With MEAM (force field), we obtain for titanium monoaluminide (No. 187) (under 4 GPa) a lowest optical phonon at the zone centre (negative if imaginary) of 236.6 cm⁻¹.
With MACE-MPA-0 (machine-learned potential), we obtain for Mo2Co3Pt3 (Pmmm) a lowest optical phonon at the zone centre (negative if imaginary) of 81.24 cm⁻¹.
With DFT-PBE, we obtain for As1 P1 Ru1 (No. 31) a lowest optical phonon at the zone centre (negative if imaginary) of 129.5 cm⁻¹.
Calculations on ordered SnS<sub>0.5</sub>Se<sub>0.5</sub> (No. 25) (-1% uniaxial strain parallel to [010]) with DFT-PBE yield a lowest optical phonon at the zone centre (negative if imaginary) of -31.68 cm⁻¹.